DFT results

Q: What does HSE06 ΔSCF on r²SCAN geometries give for the V<sub>O</sub>–H<sub>i</sub> center in wurtzite BeO (charge -3, atom: Be with 1 H at 1.33 Å, 1 O at 1.80 Å and 4 Be at 1.89 to 2.04 Å, 1.3 Å from the defect) (remark: such values missed their lab check, which had only other elements)?
A: The core-level Be 1s binding-energy shift (relative to the perfect crystal) is -5.66 eV.

Q: What does r²SCAN ΔSCF give for Be on B's site next to N on B's site in h-BN [P63/mmc] (at the measured lattice, charge +1, atom: Be with 3 N at 1.52 to 1.62 Å, part of the defect) (remark: such values missed their lab check, which had only other elements)?
A: The core-level Be 1s binding-energy shift (relative to Be on B's site at charge -1) is 2.78 eV.

Q: What does HSE06 ΔSCF on r²SCAN geometries give for Be on Ga's site next to O on N's site in wurtzite GaN [P63mc] (charge 0, atom: Be with 3 N at 1.73 Å, part of the defect) (remark: such values missed their lab check, which had only other elements)?
A: The core-level Be 1s binding-energy shift (relative to Be on Ga's site at charge -1) is 0.90 eV.

Task: estimate the PBEsol ΔSCF on r²SCAN geometries result for the Be<sub>C</sub>–Ge<sub>C</sub> center in diamond (C) (charge 0, atom: Be with 6 C at 1.62 to 1.97 Å and 1 Ge at 1.98 Å, part of the defect) (remark: such values missed their lab check, which had only other elements; one k-point can split like atoms by about 0.3 eV).
Answer: core-level Be 1s binding-energy shift (relative to Be on C's site at charge -2) 6.10 eV